DFT results

BaMgAsH (11$\bar{2}$0) (P3m1), film 9.0 angstroms in thickness / HISS (remark: doubtful: it includes the strain energy of another functional's geometry) / γ$_{surf}$ 0.74 J m⁻²
Ni$_{2}$AuSn (101) (I4/mmm), film 8.8 angstroms in thickness / HSE06 (remark: doubtful: it includes the strain energy of another functional's geometry) / γ$_{surf}$ 1.15 J m⁻²
alpha-sodium monouranate (100), film 11.4 angstroms in thickness / r²SCAN / γ$_{surf}$ 0.58 J m⁻²
delta′-dititanium nitride (101) (I4$_{1}$/amd), film 7.4 angstroms in thickness / HISS (remark: doubtful: it includes the strain energy of another functional's geometry) / γ$_{surf}$ 2.76 J m⁻²
PbTe$_{2}$ (001) (Pa$\bar{3}$), film 7.6 angstroms in thickness / r²SCAN / γ$_{surf}$ 0.13 J m⁻²
FrGaS$_{2}$ (100) (C2/c), film 10.3 angstroms in thickness / r²SCAN / γ$_{surf}$ 0.23 J m⁻²
MnFe (10$\bar{1}$0) (P$\bar{3}$m1), film 6.3 angstroms in thickness / PBEsol (remark: doubtful) / γ$_{surf}$ 3.42 J m⁻²
In$_{2}$PAs (110) (Pca2$_{1}$), film 10.3 angstroms in thickness / r²SCAN+rVV10 / γ$_{surf}$ 0.88 J m⁻²
Ag$_{2}$Al$_{3}$ (10$\bar{1}$1) (R$\bar{3}$m), film 7.6 angstroms in thickness / EAM (force field) / γ$_{surf}$ 1.09 J m⁻²
Ti4AlSiN2 (P-6m2), (11-20) surface, 7.4 Å film / HSE12s (remark: doubtful: it includes the strain energy of another functional's geometry) / γ$_{surf}$ 2.32 J m⁻²
PtPS (001) (P2$_{1}$3), film 11.6 angstroms in thickness / r²SCAN / γ$_{surf}$ 0.32 J m⁻²
LaCu$_{2}$GaGe (100) (P4/nmm), film 4.2 angstroms in thickness / r²SCAN / γ$_{surf}$ 1.34 J m⁻²
Hg$_{5}$SeTe$_{4}$ (100) (I$\bar{4}$), film 15.3 angstroms in thickness / r²SCAN / γ$_{surf}$ 0.22 J m⁻²
Na2PdSe2 (Cmc21), (100) surface, 3.7 Å film / optB88-vdW (remark: doubtful: it includes the strain energy of another functional's geometry) / γ$_{surf}$ 0.69 J m⁻²
Y6Rh5Pd (Cmmm), (010) surface, 7.2 Å film / vdW-DF3-opt2 (remark: doubtful: it includes the strain energy of another functional's geometry) / γ$_{surf}$ 1.51 J m⁻²
PtSeTe (010) (C2/m), film 8.0 angstroms in thickness / HSE06 (remark: doubtful: it includes the strain energy of another functional's geometry) / γ$_{surf}$ 0.88 J m⁻²